When NiPd₂Rh₇ (space group C2) (-0.8% (001) biaxial strain) is calculated with HSE (remark: doubtful: the cells may be in different spin or electronic states, so their differences needn't come from the stated change), the DOS within ~0.2 eV of EF is 0.703 states/eV per atom, the electron spin polarization in an energy window around EF is -7.11 % and the highest spin magnetic moment among all atomic sites is 1.315 Bohr magnetons.
When Ba₂S₆SnTi (space group P4mm) (-1.6% (001) biaxial strain) is calculated with GGA-PBEsol, the DOS within ~0.2 eV of EF is 0.253 states/eV per atom.